Calculated properties

| Formula | System | Functional | Remark | Result |
|---|---|---|---|---|
| the reaction AlH3(N(CH3)3)* → AlH3* + N(CH3)3* on Al-terminated θ-CuAl2(001) precovered with 21.9 Cu per nm² | 1.46 nm² cell | harmonic transition-state theory on optB88-vdW//rev-vdW-DF2 | the same calculation in rev-vdW-DF2 missed its lab check on clean surfaces' barriers; the surface itself rearranges; the layer rearranges into a lower form than its reference; an adsorbed state may be short-lived; it may split as it lands; the layer has a lower arrangement that the search missed; counts from the reactant's rearranged layer; the layer is metastable; may be too fast, as any rise to the separated fragments isn't counted | log10 k_fwd (s⁻¹) at 200 °C 6.1; log10 k_fwd (s⁻¹) at 300 °C 7.4; log10 k_fwd (s⁻¹) at 400 °C 8.3 |
| OC(O)CHCO* dissociation into CHC(O)O* and CO* on Rh(100) | - | harmonic transition-state theory on r²SCAN+rVV10//rev-vdW-DF2 | the same calculation in rev-vdW-DF2 missed its lab check on barriers | log10 k_fwd (s⁻¹) at 200 °C 3.3; log10 k_fwd (s⁻¹) at 300 °C 5.3; log10 k_fwd (s⁻¹) at 400 °C 6.7; 300 °C reverse rate constant per site at unit coverages, log10(k/s⁻¹) 1.1 |
| CH₃CH₂OH* → CH₃CH₂O* + H* on Mo(110) precovered with 10.7 O/nm² | surface cell area 1.12 nm² | harmonic transition-state theory on optB88-vdW//rev-vdW-DF2 | the same calculation in rev-vdW-DF2 missed its lab check on clean surfaces' barriers; the layer has a lower arrangement that the search missed | log10 k_fwd (s⁻¹) at 200 °C 6.8; log10 k_fwd (s⁻¹) at 300 °C 7.8; log10 k_fwd (s⁻¹) at 400 °C 8.6 |
| SiH₃CH₃* → SiH₂CH₃* + H* on Si-terminated PtSi(011) (b < a < c) with 15.8 Si nm⁻² preadsorbed | surface cell area 1.58 nm² | harmonic transition-state theory on r²SCAN+rVV10//rev-vdW-DF2 | the same calculation in rev-vdW-DF2 missed its lab check on clean surfaces' barriers; the surface itself rearranges; the search may have missed a lower arrangement of the layer | log10 k_fwd (s⁻¹) at 200 °C 5.0; log10 k_fwd (s⁻¹) at 300 °C 6.2; log10 k_fwd (s⁻¹) at 400 °C 7.0; log10 of the probability of reaction per surface impingement from the gas at 300 °C -6.0 |
| the reaction CHCHCHCHCHC* → CHCCHCHCHC* + H* on Pt(111) | - | harmonic transition-state theory on rev-vdW-DF2 | this method missed its lab check on barriers | log10 k_fwd (s⁻¹) at 200 °C 5.7; log10 k_fwd (s⁻¹) at 300 °C 7.2; log10 k_fwd (s⁻¹) at 400 °C 8.3; 300 °C reverse rate constant per site at unit coverages, log10(k/s⁻¹) 4.1 |
| reaction Ru(C2H5)Cp(CO)2* → Ru(C2H5)Cp(CO)* + CO* on Ru(10-15) precovered with 8.9 O per nm² | surface cell area 1.69 nm² | harmonic transition-state theory on r²SCAN+rVV10//rev-vdW-DF2 | the same calculation in rev-vdW-DF2 missed its lab check on clean surfaces' barriers; the layer rearranges into a higher form than its reference, and a lower one may exist; the layer has a lower arrangement that the search missed; the barrier may be too high, as the path starts above the reactants' lowest state; the search may have missed a lower arrangement of the layer; may be too fast, as any rise to the separated fragments isn't counted | log10 k_fwd (s⁻¹) at 200 °C 3.4; log10 k_fwd (s⁻¹) at 300 °C 5.1; log10 k_fwd (s⁻¹) at 400 °C 6.2 |
| the reaction Ni(CH2CHCH2)(Cp)* → Ni(Cp)* + CH2CHCH2* on Ni/Si-terminated NiSi(111) precovered with 2.6 H per nm² | 1.16 nm² cell | harmonic transition-state theory on rev-vdW-DF2 | this method missed its lab check on clean surfaces' barriers; the layer rearranges into a higher form than its reference, and a lower one may exist; the barrier may be too high, as the path starts above the reactants' lowest state; may be too fast, as any rise to the separated fragments isn't counted | log10 k_fwd (s⁻¹) at 200 °C 4.2; log10 k_fwd (s⁻¹) at 300 °C 5.8; log10 k_fwd (s⁻¹) at 400 °C 7.0 |
| reaction Ni(CH2CHCH2)(Cp)* → Ni(CH2CHCH)(Cp)* + H* on Al/Ni-terminated NiAl(110) precovered with 2.1 CH3CH(CH2)CH3 per nm² | surface cell area 0.94 nm² | harmonic transition-state theory on rev-vdW-DF2 | this method missed its lab check on clean surfaces' barriers; may be too fast, as any rise to the separated fragments isn't counted | log10 k_fwd (s⁻¹) at 200 °C 3.2; log10 k_fwd (s⁻¹) at 300 °C 4.8; log10 k_fwd (s⁻¹) at 400 °C 5.9; log10 of the reactive sticking probability at 300 °C, assuming no blocking by the layer -6.4 |
| the reaction RuCp2* → Ru(cyclo[CCHCHCHCH])(Cp)* + H* on Al-terminated RuAl(100) precovered with 3.1 CH3CH(CH2)CH3 per nm² | 1.61 nm² cell | harmonic transition-state theory on rev-vdW-DF2 | this method missed its lab check on clean surfaces' barriers; the saddle has no imaginary mode on a rigid slab; may be too fast, as any rise to the separated fragments isn't counted | log10 k_fwd (s⁻¹) at 200 °C -0.3; log10 k_fwd (s⁻¹) at 300 °C 1.9; log10 k_fwd (s⁻¹) at 400 °C 3.4; log10 of the reactive sticking probability at 300 °C, assuming no blocking by the layer -9.8 |
| surface reaction CH₄* → CH₃* + H* over η2-CuAl(001) (Al/Cu termination, b < c < a setting) | - | harmonic transition-state theory on r²SCAN+rVV10//rev-vdW-DF2 | the same calculation in rev-vdW-DF2 missed its lab check on barriers | log10 k_fwd (s⁻¹) at 200 °C -3.5; log10 k_fwd (s⁻¹) at 300 °C -1.1; log10 k_fwd (s⁻¹) at 400 °C 0.6; 300 °C reverse rate constant per site at unit coverages, log10(k/s⁻¹) 0.2; log10 of the probability of reaction per surface impingement from the gas at 300 °C -12.2 |
| the reaction CF2O* → CFO* + F* on Ir(100) | - | harmonic transition-state theory on RPBE//rev-vdW-DF2 | the reactant is unbound in this method, so this means little | log10 k_fwd (s⁻¹) at 200 °C 11.3; log10 k_fwd (s⁻¹) at 300 °C 11.5; log10 k_fwd (s⁻¹) at 400 °C 11.6 |
| the reaction Si2Cl6* → 2 SiCl3* on Si-terminated tetragonal MoSi2(112) precovered with 2.4 (CH3)3CN per nm² | 1.65 nm² cell | harmonic transition-state theory on rev-vdW-DF2 | this method missed its lab check on clean surfaces' barriers; only an estimate, as no saddle converged; may be too fast, as any rise to the separated fragments isn't counted | log10 k_fwd (s⁻¹) at 200 °C -1.3; log10 k_fwd (s⁻¹) at 300 °C 1.4; log10 k_fwd (s⁻¹) at 400 °C 3.3; log10 of the reactive sticking probability at 300 °C, assuming no blocking by the layer -11.5 |
| SiCl₄* → SiCl₃* + Cl* on O-precovered, Si-terminated tetragonal WSi₂(112) (12.1 O/nm²) | surface cell area 1.24 nm² | harmonic transition-state theory on rev-vdW-DF2 | this method missed its lab check on clean surfaces' barriers; the surface itself rearranges; the barrier may be too high, as the path starts above the reactants' lowest state; the layer rearranges into a higher form than its reference, and a lower one may exist; may include a further rebuilding of the surface; the barrier may be too low, as DFT didn't follow the whole path; may be too fast, as any rise to the separated fragments isn't counted | log10 k_fwd (s⁻¹) at 200 °C -9.1; log10 k_fwd (s⁻¹) at 300 °C -5.2; log10 k_fwd (s⁻¹) at 400 °C -2.5 |
| elementary step *SiBrCH₃ → *SiCH₃ + *Br on the Si/Ti-terminated (131) facet of TiSi₂ (C54 structure, a < b < c) | - | harmonic transition-state theory on optB88-vdW//rev-vdW-DF2 | the same calculation in rev-vdW-DF2 missed its lab check on barriers | log10 k_fwd (s⁻¹) at 200 °C 11.8; log10 k_fwd (s⁻¹) at 300 °C 11.9; log10 k_fwd (s⁻¹) at 400 °C 11.9; 300 °C reverse rate constant per site at unit coverages, log10(k/s⁻¹) 3.2 |
| reaction NH* + O* → OH* + N* on Si-terminated CoSi2(111) precovered with 9.9 N per nm² | surface cell area 1.12 nm² | harmonic transition-state theory on RPBE//rev-vdW-DF2 | the surface itself rearranges; the layer rearranges into a higher form than its reference, and a lower one may exist; an adsorbed state may be short-lived; the program warned about an electronic state; may include a further rebuilding of the surface; a lower minimum lies just before the saddle | log10 of the forward rate constant in site⁻¹ s⁻¹ at 200 °C and unit coverages 9.8; log10 of the forward rate constant in site⁻¹ s⁻¹ at 300 °C and unit coverages 10.5; log10 of the forward rate constant in site⁻¹ s⁻¹ at 400 °C and unit coverages 10.9 |
| the reaction TiCpCl3* + H* → TiCl3* + CpH* on Si/Ti-terminated Ti5Si3(0001) | - | harmonic transition-state theory on r²SCAN+rVV10//rev-vdW-DF2 | the same calculation in rev-vdW-DF2 missed its lab check on barriers; run without spin, with rev-vdW-DF2's change with spin added; the program warned about an electronic state; a much lower path may exist; DFT didn't follow the whole path | log10 of the forward rate constant in site⁻¹ s⁻¹ at 200 °C and unit coverages -16.1; log10 of the forward rate constant in site⁻¹ s⁻¹ at 300 °C and unit coverages -10.9; log10 of the forward rate constant in site⁻¹ s⁻¹ at 400 °C and unit coverages -7.3; 300 °C reverse rate constant per site at unit coverages, log10(k/s⁻¹) -14.6 |
| NiCl₂* + Al* → AlCl* + NiCl* on Ni(111) | - | harmonic transition-state theory on RPBE//rev-vdW-DF2 | the saddle is only one stage's, and another may be higher; a lower minimum lies just before the saddle; DFT didn't follow the whole path | log10 of the forward rate constant in site⁻¹ s⁻¹ at 200 °C and unit coverages 13.0; log10 of the forward rate constant in site⁻¹ s⁻¹ at 300 °C and unit coverages 13.1; log10 of the forward rate constant in site⁻¹ s⁻¹ at 400 °C and unit coverages 13.1 |
| Ta(CH₃O)₄* + NH₂* formation from Ta(CH₃O)₄(NH₂)* on the (101̄1) plane of ε-TaN with a terminating N layer | - | harmonic transition-state theory on r²SCAN+rVV10//rev-vdW-DF2 | the same calculation in rev-vdW-DF2 missed its lab check on barriers; a bond is so stretched that an adsorbate may be little more than its pieces | log10 k_fwd (s⁻¹) at 200 °C 6.3; log10 k_fwd (s⁻¹) at 300 °C 7.5; log10 k_fwd (s⁻¹) at 400 °C 8.4 |
| reaction HfH(cyclo[CCHCHCHCH])CpCl* → Hf(cyclo[CCHCHCHCH])CpCl* + H* on Hf/N-terminated HfN(100) | - | harmonic transition-state theory on optB88-vdW//rev-vdW-DF2 | the same calculation in rev-vdW-DF2 missed its lab check on barriers | log10 k_fwd (s⁻¹) at 200 °C 5.5; log10 k_fwd (s⁻¹) at 300 °C 6.9; log10 k_fwd (s⁻¹) at 400 °C 7.9; 300 °C reverse rate constant per site at unit coverages, log10(k/s⁻¹) 9.9 |